DFT results

BiCs₄SbO₅ (Cm, no. 8) by HSE => calculated band-gap energy 3.81 eV